Relaxed structures from a DFT study of these cases:
- C on O's site with added H near the interface of amorphous Al2O3 on amorphous InGa3Zn2O8
- C on O's site near the interface of amorphous Al2O3 on amorphous InGa3Zn2O8

They can include metastable forms and reference structures, such as a clean host or a free molecule. Learned potentials proposed many of the starting structures, and made any amorphous part.

A periodic cell (Al52CGa30In10O157Zn20, charge +3, net moment 1 μB), relaxed in r2SCAN:
270
Lattice="11 0 0 0 11 0 0 0 25.3497" pbc="T T T"
Ga 8.416 3.764 0.152
O 7.839 9.379 0.263
O 0.303 9.9 0.276
In 2.601 3.92 0.374
Zn 7.314 0.285 0.61
Zn 3.648 0.707 0.686
Ga 9.589 9.123 0.892
Ga 5.645 5.202 1.008
O 5.975 7.107 1.013
O 8.944 5.337 1.129
Ga 3.276 7.278 1.087
O 5.814 3.195 1.227
O 3.763 5.47 1.177
In 10.923 6.157 1.152
O 1.447 7.711 1.276
O 9.186 2.679 1.471
Zn 0.142 2.864 1.598
O 0.48 0.958 1.744
O 2.986 2.332 1.693
O 3.337 10.162 1.804
Zn 1.475 9.819 1.882
O 9.044 10.487 2.182
O 6.393 0.47 2.312
O 9.861 7.772 2.268
O 0.754 4.532 2.366
Zn 8.311 6.427 2.621
Ga 6.119 2.213 2.706
O 3.935 7.778 2.789
O 6.001 5.385 2.947
Zn 9.02 3.631 3.048
Ga 10.33 0.411 3.09
Ga 5.666 7.231 3.222
O 7.337 7.915 3.35
In 7.346 9.961 3.44
Ga 2.79 2.015 3.462
Ga 3.883 9.929 3.52
O 0.415 9.86 3.612
O 4.639 2.537 3.904
Zn 4.611 4.57 3.922
Ga 10.671 8.143 3.872
O 7.386 2.753 3.98
Ga 1.218 4.829 4.113
O 9.027 5.212 4.073
O 0.906 6.773 4.147
O 2.877 0.391 4.229
O 10 1.847 4.249
Zn 2.805 7.194 4.345
O 5.475 9.791 4.403
O 1.733 2.987 4.6
O 3.042 5.257 4.817
O 8.572 10.725 4.983
O 3.035 8.944 5.088
Ga 8.262 1.552 5.168
O 5.219 7.194 5.177
Zn 1.618 10.307 5.161
In 7.679 4.627 5.481
O 9.969 8.066 5.568
Ga 5.253 2.402 5.671
Zn 10.723 2.845 5.808
O 5.666 4.235 5.775
O 0.442 4.692 5.886
Ga 4.767 8.859 5.966
O 6.589 1.24 6.116
Zn 10.969 6.514 6.189
Zn 4.684 5.91 6.396
O 8.741 2.912 6.452
In 2.356 3.914 6.626
In 9.089 9.601 6.687
O 0.554 10.29 6.732
O 3.839 2.393 6.834
O 4.606 10.424 7.039
C 7.779 6.192 7.189
O 7.072 9.146 7.261
Ga 6.393 10.86 7.425
O 0.861 2.508 7.469
O 1.308 7.059 7.478
O 8.888 6.385 7.556
Zn 1.417 0.663 7.735
O 3.722 5.119 7.836
O 4.356 7.951 7.788
Ga 0.815 8.758 7.825
O 8.662 0.3 8.041
In 7.926 2.351 8.421
Ga 4.327 1.823 8.513
O 10.064 8.925 8.511
O 6.068 1.234 8.715
Zn 2.859 6.838 8.738
Ga 3.865 9.764 8.674
O 3.037 0.618 8.864
O 6.962 4.241 8.878
In 6.192 7.88 8.928
O 2.092 9.294 8.977
Ga 5.182 4.685 9.119
Ga 0.249 2.767 9.251
O 9.507 3.277 9.527
O 0.152 0.862 9.637
O 5.467 9.734 9.688
Ga 9.477 10.93 9.735
O 4.362 3.16 9.772
O 1.553 3.942 9.821
Zn 8.552 5.05 9.955
O 4.944 6.284 9.968
O 7.796 7.189 10.026
Ga 9.501 7.903 9.963
O 10.177 6.24 10.235
Zn 1.812 10.984 10.345
O 8.147 1.037 10.544
Zn 6.257 0.296 10.618
O 2.31 6.898 10.72
Ga 2.93 3.28 10.932
O 9.69 9.495 10.991
In 0.774 5.42 11.215
O 2.966 9.825 11.318
O 2.307 1.66 11.487
In 9.145 2.504 11.734
Ga 4.197 6.46 11.729
Zn 7.6 6.455 11.947
O 5.221 1.101 12.042
O 10.902 3.575 12.031
O 8.134 4.563 11.983
O 3.446 4.674 12.034
Ga 2.138 8.372 11.97
O 5.852 7.135 12.351
Zn 3.657 0.139 12.559
O 10.245 0.986 12.822
Ga 1.028 1.425 12.847
O 0.521 8.319 12.939
Ga 9.767 9.166 12.874
O 8.346 7.968 12.986
O 3.357 7.513 13.069
O 0.685 5.65 13.287
Ga 6.123 1.913 13.396
O 7.982 2.162 13.549
O 1.946 10.966 13.52
O 5.971 3.745 13.565
Ga 6.577 8.397 13.554
Al 7.798 4.147 13.748
Al 0.134 4.067 13.833
Zn 4.102 4.2 13.768
O 6.455 10.188 13.773
O 1.343 2.763 13.991
Al 0.691 7.08 14.267
O 9.486 4.044 14.52
O 9.693 10.04 14.483
Ga 9.419 0.941 14.624
O 7.468 5.675 14.7
Al 3.701 7.542 14.893
O 4.183 5.752 15.013
O 5.481 1.454 15.115
O 5.753 7.676 15.106
O 3.408 9.346 15.128
Al 2.032 10.479 15.191
O 2.047 6.854 15.318
O 10.307 7.306 15.287
Al 6.423 10.935 15.348
O 3.274 3.476 15.492
Al 5.868 5.843 15.608
Al 8.744 6.535 15.699
O 10.538 1.937 15.843
Al 1.488 2.536 15.793
O 0.794 4.311 15.787
Al 2.498 5.168 15.849
O 8.034 0.439 15.903
O 2.317 0.986 16.038
Al 9.974 9.002 15.984
O 8.285 8.257 16.098
O 0.703 9.659 16.055
Al 4.776 2.766 16.182
Al 9.832 3.607 16.35
O 5.846 4.174 16.439
O 5.763 9.852 16.544
Al 6.63 8.264 16.744
Al 4.105 9.386 16.776
O 8.141 2.908 16.945
O 9.021 5.216 16.88
O 4.073 7.663 17.009
O 6.738 6.41 17.152
Al 7.361 4.456 17.347
Al 8.035 1.257 17.487
O 2.626 5.316 17.592
O 4.366 1.999 17.672
O 2.945 10.232 17.664
O 1.606 2.605 17.751
Al 1.194 9.642 17.791
Al 2.745 1.063 17.917
O 10.261 9.14 18.108
O 10.385 3.499 18.177
Al 2.924 6.983 18.161
O 6.607 0.661 18.336
O 1.474 7.979 18.262
Al 1.293 4.352 18.382
O 9.437 0.841 18.484
Al 10.995 1.837 18.545
O 6.933 8.572 18.469
O 0.98 0.244 18.583
O 0.218 5.74 18.627
Al 7.34 6.866 18.926
Al 9.551 5.07 18.959
Al 10.837 7.453 18.979
O 7.589 4.808 19.072
O 9.085 6.879 19.081
Al 5.205 1.602 19.214
Al 6.47 10.105 19.376
Al 9.538 10.271 19.352
O 3.474 0.971 19.679
O 4.832 9.371 19.684
O 3.559 6.815 19.78
O 6.027 2.952 20.143
O 2.043 4.243 20.066
O 6.07 6.481 20.111
O 0.576 1.923 20.25
O 8.042 10.087 20.244
Al 1.099 0.168 20.476
Al 6.249 4.737 20.529
O 5.793 0.492 20.628
O 2.229 9.756 20.622
O 9.873 4.697 20.681
O 0.269 7.514 20.702
Al 5.004 7.855 20.671
Al 3.9 10.518 20.684
Al 3.053 5.519 20.841
O 10.546 10.344 20.767
Al 1.457 3.027 21.234
Al 6.655 1.841 21.467
O 4.49 4.669 21.464
Al 0.148 5.821 21.535
Al 1.834 8.149 21.544
O 6.318 8.59 21.715
O 1.894 6.259 21.932
O 3.697 8.133 21.947
Al 7.709 9.557 21.907
O 8.337 2.325 21.95
O 7.28 4.886 22.045
Al 8.957 4.186 22.126
O 2.821 2.426 22.25
O 1.117 0.416 22.284
O 0.582 4.002 22.367
O 4.045 10.905 22.518
Al 10.736 10.173 22.576
Al 4.248 3.384 22.657
O 9.214 9.047 22.712
O 9.91 5.999 22.801
O 7.219 0.064 22.898
O 5.728 2.442 22.856
Al 2.604 0.804 23.045
O 0.933 8.839 23.053
Al 8.554 1.343 23.444
Al 6.683 5.749 23.482
Al 9.354 7.46 23.52
Al 4.285 7.899 23.561
Al 5.499 10.743 23.553
O 5.134 6.415 23.726
O 10.059 0.468 23.874
O 9.389 3.695 23.887
Al 0.145 3.96 24.023
O 7.704 7.093 24.052
O 5.442 9.112 24.275
O 4.148 3.454 24.427
O 2.222 0.518 24.712
O 2.944 7.994 24.726
Al 5.813 2.615 24.756
O 6.739 4.512 24.818
Al 1.124 8.403 24.791
O 7.615 1.938 24.851
O 5.296 0.825 24.97
O 0.665 2.585 25.023
O 1.013 5.149 25.001
O 10.349 7.708 24.982
Al 6.685 8.125 25.103
Al 0.487 0.743 25.172

A periodic cell (Al52CGa30In10O157Zn20, charge +3, net moment 1 μB), relaxed in r2SCAN:
270
Lattice="11 0 0 0 11 0 0 0 25.3497" pbc="T T T"
Ga 8.428 3.682 0.09
O 7.864 9.357 0.178
O 0.289 9.879 0.247
In 2.625 3.93 0.377
Zn 7.449 0.276 0.696
Zn 3.64 0.693 0.702
Ga 9.584 9.114 0.844
Ga 5.679 5.2 1.034
O 6.371 6.974 1.038
O 8.948 5.254 1.108
O 3.804 5.51 1.137
In 10.9 6.141 1.146
Ga 3.214 7.282 1.132
O 5.828 3.221 1.242
O 1.405 7.699 1.29
O 9.196 2.638 1.462
Zn 0.163 2.816 1.597
O 0.462 0.907 1.721
O 2.97 2.34 1.705
O 3.299 10.138 1.804
Zn 1.429 9.839 1.885
O 8.963 10.502 2.129
O 9.779 7.761 2.215
O 6.352 0.471 2.316
Zn 8.088 6.578 2.326
O 0.697 4.508 2.369
Ga 6.117 2.223 2.715
Zn 9.015 3.883 2.824
O 3.946 7.769 2.798
O 5.933 5.412 3.022
Ga 10.277 0.383 3.056
Ga 5.614 7.23 3.45
Ga 2.774 2.02 3.479
O 7.277 7.935 3.48
Ga 3.809 9.911 3.533
In 7.251 9.973 3.485
O 0.318 9.809 3.573
O 4.634 2.538 3.92
O 7.452 2.753 3.915
Ga 10.565 8.085 3.851
Zn 4.565 4.575 3.988
O 8.98 5.365 3.959
Ga 1.172 4.812 4.111
O 0.865 6.764 4.123
O 2.792 0.379 4.206
O 10.05 1.746 4.287
Zn 2.786 7.163 4.419
O 5.376 9.77 4.461
O 1.692 2.969 4.609
O 2.968 5.221 4.801
O 8.532 10.697 4.973
Ga 8.305 1.542 5.121
O 2.911 8.955 5.088
Zn 1.486 10.322 5.121
In 7.777 4.528 5.32
O 4.986 7.199 5.264
O 9.931 8.044 5.578
Ga 5.273 2.421 5.677
Zn 10.802 2.774 5.779
O 5.783 4.231 5.752
O 0.4 4.689 5.89
Ga 4.58 8.893 6.045
O 6.598 1.237 6.058
Zn 0.005 6.537 6.144
O 8.756 2.916 6.417
In 2.362 3.979 6.634
Zn 5.014 5.887 6.614
In 9.059 9.609 6.7
O 0.483 10.301 6.727
O 3.867 2.463 6.837
O 7.952 6.146 6.932
O 4.518 10.484 7.07
O 7.044 9.22 7.309
C 6.885 6.397 7.424
O 1.337 7.075 7.444
Ga 6.316 10.892 7.365
O 0.894 2.508 7.471
Zn 1.396 0.631 7.764
Ga 0.781 8.753 7.806
O 3.738 5.136 7.859
O 4.257 8.065 7.893
O 8.748 0.342 8.057
In 7.944 2.364 8.397
O 10.021 8.802 8.446
Ga 4.322 1.86 8.512
O 6.073 1.262 8.672
Zn 2.859 6.825 8.73
Ga 3.799 9.816 8.752
O 3.023 0.684 8.905
O 6.955 4.236 8.932
In 6.158 7.968 9.042
O 1.972 9.435 8.968
Ga 0.252 2.794 9.232
Ga 5.18 4.697 9.183
O 9.51 3.299 9.516
O 0.139 0.913 9.681
O 4.371 3.163 9.809
O 1.56 3.957 9.824
O 5.418 9.8 9.755
Ga 9.468 10.989 9.768
Zn 8.536 5.065 9.946
O 4.934 6.305 10.007
Ga 9.504 7.904 9.968
O 7.808 7.188 10.064
O 10.184 6.228 10.175
Zn 1.772 0.025 10.373
Zn 6.251 0.359 10.612
O 8.129 1.076 10.562
O 2.282 6.92 10.701
Ga 2.924 3.292 10.945
O 9.713 9.516 10.966
In 0.763 5.433 11.205
O 2.963 9.838 11.289
O 2.317 1.674 11.518
In 9.152 2.533 11.734
Ga 4.208 6.467 11.754
Ga 2.134 8.384 11.946
O 10.912 3.587 12.037
O 8.149 4.571 12.001
O 3.445 4.689 12.046
Zn 7.617 6.46 11.973
O 5.221 1.126 12.058
O 5.866 7.151 12.368
Zn 3.655 0.152 12.538
O 10.245 0.992 12.816
Ga 1.027 1.429 12.859
O 0.524 8.332 12.93
Ga 9.781 9.193 12.863
O 8.363 7.993 12.984
O 3.354 7.533 13.06
O 0.687 5.663 13.282
Ga 6.136 1.916 13.41
O 1.947 10.959 13.513
O 7.996 2.169 13.564
O 5.984 3.75 13.578
Ga 6.596 8.415 13.563
Al 0.145 4.079 13.835
Zn 4.113 4.196 13.77
Al 7.809 4.15 13.76
O 6.469 10.204 13.784
O 1.347 2.769 13.998
Al 0.701 7.093 14.26
O 9.5 4.052 14.528
O 9.707 10.051 14.482
Ga 9.421 0.95 14.623
O 7.481 5.68 14.708
Al 3.71 7.547 14.884
O 4.195 5.759 15.005
O 5.496 1.46 15.13
O 5.768 7.684 15.111
O 3.422 9.347 15.125
Al 2.044 10.478 15.185
O 2.058 6.859 15.311
O 10.32 7.309 15.286
Al 6.434 10.942 15.361
O 3.285 3.48 15.494
Al 5.878 5.85 15.61
Al 8.761 6.536 15.704
O 10.547 1.938 15.844
Al 1.498 2.538 15.795
O 0.808 4.316 15.793
Al 2.508 5.174 15.847
O 8.047 0.438 15.912
O 2.327 0.985 16.034
Al 9.985 9.005 15.979
O 0.718 9.653 16.05
O 8.298 8.259 16.097
Al 4.785 2.772 16.187
Al 9.845 3.606 16.351
O 5.852 4.182 16.446
O 5.775 9.853 16.554
Al 6.645 8.265 16.747
Al 4.118 9.382 16.773
O 8.15 2.909 16.943
O 9.036 5.217 16.887
O 4.087 7.661 17.011
O 6.754 6.412 17.157
Al 7.373 4.459 17.346
Al 8.049 1.26 17.492
O 2.644 5.316 17.591
O 4.372 1.996 17.673
O 1.62 2.601 17.75
O 2.958 10.226 17.661
Al 1.206 9.633 17.785
Al 2.753 1.054 17.912
O 10.274 9.133 18.106
O 10.398 3.491 18.174
Al 2.942 6.981 18.165
O 6.62 0.663 18.34
O 1.488 7.973 18.262
Al 1.316 4.346 18.38
O 9.451 0.837 18.487
Al 0.009 1.831 18.546
O 6.956 8.572 18.471
O 0.997 0.237 18.575
O 0.236 5.729 18.633
Al 7.357 6.865 18.928
Al 9.568 5.058 18.956
Al 10.854 7.444 18.983
O 7.603 4.797 19.073
O 9.102 6.868 19.091
Al 5.209 1.597 19.21
Al 6.485 10.102 19.374
Al 9.55 10.264 19.35
O 3.479 0.959 19.679
O 4.856 9.357 19.698
O 3.574 6.811 19.786
O 6.021 2.947 20.143
O 2.077 4.23 20.063
O 6.085 6.473 20.11
O 0.601 1.909 20.247
O 8.054 10.085 20.25
Al 1.132 0.153 20.467
Al 6.27 4.729 20.52
O 5.792 0.485 20.624
O 2.262 9.736 20.629
O 9.899 4.662 20.672
O 0.294 7.49 20.704
Al 5.024 7.844 20.686
Al 3.931 10.514 20.692
Al 3.078 5.51 20.845
O 10.576 10.329 20.752
Al 1.495 3.004 21.226
Al 6.652 1.831 21.463
O 4.516 4.681 21.496
Al 0.185 5.783 21.524
Al 1.859 8.128 21.545
O 6.336 8.564 21.733
O 8.338 2.292 21.934
O 1.919 6.242 21.936
Al 7.722 9.539 21.91
O 7.3 4.862 22.029
O 3.722 8.091 21.974
Al 8.971 4.148 22.105
O 2.856 2.397 22.241
O 1.143 0.399 22.278
O 0.635 3.984 22.361
O 4.071 10.876 22.532
Al 10.759 10.158 22.558
Al 4.264 3.369 22.659
O 9.244 9.031 22.684
O 9.961 5.955 22.794
O 7.222 0.036 22.903
O 5.741 2.428 22.857
Al 2.629 0.779 23.048
O 0.95 8.821 23.045
Al 8.552 1.301 23.425
Al 6.712 5.712 23.48
Al 9.405 7.435 23.469
Al 4.291 7.896 23.599
Al 5.514 10.733 23.599
O 10.069 0.45 23.85
O 9.418 3.649 23.848
O 5.213 6.463 23.849
Al 0.169 3.947 24.011
O 7.761 7.057 23.969
O 5.448 9.098 24.321
O 4.157 3.459 24.424
O 2.225 0.496 24.711
O 7.627 1.891 24.85
Al 5.818 2.609 24.758
O 6.759 4.445 24.777
O 2.937 7.984 24.752
Al 1.119 8.386 24.784
O 5.268 0.844 24.977
O 0.673 2.567 25.016
O 1.025 5.132 25.01
O 10.366 7.671 24.955
Al 6.736 8.064 25.031
Al 0.488 0.728 25.145

A periodic cell (Al52CGa30In10O157Zn20, charge +1, net moment 1 μB), relaxed in r2SCAN:
270
Lattice="11 0 0 0 11 0 0 0 25.3497" pbc="T T T"
Ga 8.397 3.839 0.2
O 7.863 9.361 0.25
O 0.351 9.885 0.289
In 2.559 3.879 0.422
Zn 7.311 0.258 0.536
Zn 3.671 0.629 0.68
O 5.618 7.174 0.728
Ga 9.622 9.087 0.909
Ga 5.593 5.216 0.96
Ga 3.514 7.313 1.026
O 8.985 5.409 1.111
O 5.849 3.162 1.218
O 3.732 5.425 1.2
In 0.003 6.168 1.182
O 1.573 7.686 1.21
O 9.06 2.757 1.565
Zn 10.994 2.865 1.645
O 0.474 0.991 1.732
O 3.073 2.262 1.667
O 3.408 10.056 1.762
Zn 1.554 9.646 1.876
O 6.313 0.329 2.195
O 9.093 10.467 2.173
O 0.842 4.472 2.293
O 9.915 7.748 2.287
Ga 6.094 2.072 2.639
Zn 8.352 6.327 2.728
O 6.07 5.476 2.802
O 4.012 7.761 2.849
Ga 10.417 0.338 3.086
O 7.334 7.929 3.095
Zn 8.78 3.563 3.23
Ga 2.873 1.961 3.437
Ga 5.707 7.237 3.416
In 7.391 9.957 3.39
Ga 3.973 9.827 3.495
O 0.506 9.805 3.584
Zn 4.776 4.531 3.812
O 4.689 2.522 3.888
O 0.994 6.737 3.942
Ga 10.742 8.092 3.898
O 7.318 2.429 3.98
Ga 1.313 4.834 4.031
O 2.971 0.315 4.155
O 10.039 1.744 4.227
O 8.83 5.136 4.238
Zn 2.813 7.184 4.366
O 5.561 9.729 4.406
O 1.796 2.942 4.53
O 3.175 5.234 4.703
O 8.569 10.609 5.016
O 3.157 8.891 5.132
Zn 1.737 10.259 5.135
Ga 8.338 1.443 5.216
O 5.432 7.181 5.294
Ga 5.49 2.476 5.611
O 5.885 4.311 5.614
O 10.042 8.03 5.565
Zn 10.801 2.836 5.703
O 0.533 4.68 5.754
In 7.934 4.765 6.101
Ga 4.919 8.863 6.052
O 6.694 1.26 6.268
Zn 4.701 5.796 6.295
O 8.926 2.786 6.425
Zn 10.769 6.35 6.409
In 2.402 3.853 6.495
O 0.609 10.297 6.64
In 8.941 9.396 6.687
O 4.028 2.493 6.769
O 4.634 10.476 7.046
O 6.913 9.056 7.226
O 9.152 5.885 7.311
O 0.946 2.509 7.412
O 1.29 7.067 7.413
Ga 6.43 10.855 7.547
Zn 1.408 0.647 7.665
O 3.521 5.203 7.687
Ga 0.804 8.767 7.713
O 4.353 7.992 7.818
O 8.494 0.182 8.105
In 7.886 2.353 8.369
O 10.074 8.936 8.434
Ga 4.314 1.822 8.452
C 6.806 4.357 8.53
Ga 3.832 9.804 8.636
Zn 2.783 6.916 8.719
O 2.99 0.642 8.819
O 6 1.206 8.821
Ga 4.907 4.717 8.91
O 2.066 9.28 8.927
Zn 9.325 5.231 9.075
In 6.07 7.899 9.091
Ga 0.306 2.742 9.175
O 7.402 5.11 9.422
O 9.593 3.283 9.454
O 0.13 0.856 9.551
O 4.219 3.178 9.702
O 5.373 9.777 9.746
Ga 9.428 0.013 9.775
O 1.502 3.981 9.831
O 4.755 6.289 9.908
Ga 9.527 8.056 9.961
O 7.78 7.642 10.101
O 10.253 6.423 10.277
Zn 1.747 10.948 10.288
O 8.133 1.13 10.572
Zn 6.214 0.347 10.651
O 2.257 6.912 10.75
Ga 2.867 3.279 10.922
O 9.821 9.604 11.008
In 0.768 5.448 11.269
O 2.889 9.842 11.322
O 2.248 1.651 11.466
Zn 7.663 6.303 11.621
In 9.103 2.678 11.689
Ga 4.204 6.419 11.72
O 3.411 4.654 12.047
Ga 2.135 8.359 11.988
O 5.193 1.117 12.102
O 10.922 3.629 12.064
O 8.145 4.523 12.144
O 5.919 6.997 12.273
Zn 3.59 0.179 12.523
O 10.198 1.09 12.805
Ga 0.983 1.453 12.839
O 8.415 7.86 12.929
Ga 9.764 9.127 12.865
O 0.542 8.324 12.995
O 3.413 7.52 13.057
Ga 6.123 1.922 13.436
O 0.7 5.662 13.351
Ga 6.649 8.258 13.479
O 1.904 10.998 13.53
O 7.97 2.157 13.619
O 5.942 3.735 13.677
O 6.511 10.064 13.746
Al 7.794 4.139 13.833
Zn 4.069 4.175 13.77
Al 0.132 4.078 13.86
O 1.341 2.772 14.007
Al 0.698 7.095 14.317
O 9.693 10.049 14.451
Ga 9.391 0.97 14.585
O 9.504 4.046 14.588
O 7.471 5.644 14.791
Al 3.729 7.539 14.877
O 4.172 5.731 15.028
O 5.487 1.389 15.134
O 5.753 7.633 15.072
O 3.389 9.341 15.129
Al 2.015 10.482 15.184
O 2.073 6.865 15.341
O 10.315 7.306 15.34
Al 6.448 10.861 15.294
O 3.28 3.451 15.511
Al 5.855 5.813 15.626
Al 8.753 6.523 15.734
Al 1.492 2.529 15.802
O 0.82 4.308 15.835
O 8.039 0.4 15.898
O 10.538 1.925 15.861
Al 2.515 5.162 15.858
Al 9.952 9.021 15.959
O 2.316 0.977 16.05
O 8.273 8.25 16.1
O 0.685 9.668 16.058
Al 4.787 2.729 16.18
Al 9.829 3.587 16.374
O 5.827 4.152 16.486
O 5.76 9.827 16.519
Al 6.607 8.24 16.737
Al 4.099 9.392 16.77
O 9.023 5.207 16.928
O 8.133 2.892 16.952
O 4.099 7.669 17.017
O 6.719 6.4 17.175
Al 7.354 4.442 17.362
Al 8.024 1.23 17.472
O 2.639 5.313 17.604
O 4.369 1.977 17.68
O 2.938 10.226 17.67
O 1.61 2.596 17.764
Al 1.187 9.64 17.791
Al 2.748 1.057 17.923
Al 2.931 6.986 18.149
O 10.267 9.139 18.125
O 10.39 3.495 18.188
O 6.604 0.637 18.335
O 1.478 7.977 18.252
Al 1.277 4.354 18.359
O 9.434 0.841 18.476
Al 10.995 1.832 18.537
O 6.921 8.563 18.466
O 0.969 0.241 18.587
O 0.207 5.75 18.597
Al 9.545 5.08 18.947
Al 7.332 6.864 18.929
Al 10.832 7.456 18.968
O 7.59 4.801 19.083
O 9.077 6.887 19.085
Al 5.215 1.58 19.22
Al 6.467 10.087 19.39
Al 9.548 10.279 19.351
O 4.811 9.373 19.649
O 3.472 0.962 19.686
O 3.559 6.809 19.77
O 6.058 2.929 20.132
O 1.999 4.254 20.064
O 6.062 6.466 20.108
O 8.055 10.095 20.227
O 0.561 1.923 20.251
Al 1.082 0.175 20.478
Al 6.249 4.718 20.523
O 5.807 0.48 20.633
Al 5.001 7.852 20.636
O 2.192 9.754 20.593
O 9.879 4.716 20.669
O 0.269 7.512 20.691
Al 3.866 10.487 20.672
Al 3.048 5.507 20.821
O 10.533 10.353 20.784
Al 1.426 3.039 21.238
O 4.474 4.615 21.399
Al 6.679 1.832 21.47
Al 0.143 5.831 21.533
Al 1.827 8.156 21.529
O 6.337 8.619 21.626
O 1.9 6.26 21.922
O 3.689 8.2 21.889
Al 7.726 9.572 21.89
O 8.363 2.341 21.95
O 7.293 4.874 22.032
Al 8.979 4.202 22.131
O 1.117 0.42 22.281
O 2.796 2.456 22.258
O 0.528 3.992 22.375
O 4.023 10.931 22.483
Al 10.739 10.178 22.595
Al 4.241 3.396 22.662
O 9.211 9.048 22.722
O 5.727 2.448 22.844
O 9.889 6.014 22.787
O 7.237 0.095 22.862
Al 2.597 0.829 23.041
O 0.939 8.837 23.043
Al 6.68 5.76 23.444
O 5.108 6.386 23.448
Al 8.584 1.38 23.454
Al 9.35 7.465 23.546
Al 4.311 7.904 23.483
Al 5.499 10.783 23.482
O 10.069 0.469 23.889
O 9.367 3.712 23.918
Al 0.131 3.959 24.048
O 7.682 7.103 24.054
O 5.479 9.139 24.153
O 4.143 3.464 24.432
O 2.231 0.536 24.705
O 3.002 8.003 24.66
O 7.615 1.942 24.844
Al 5.804 2.607 24.757
O 6.719 4.561 24.822
Al 1.184 8.382 24.78
O 5.29 0.819 24.921
O 1.02 5.157 24.973
O 10.377 7.709 24.982
O 0.636 2.59 25.056
Al 6.664 8.176 25.066
Al 0.512 0.737 25.218
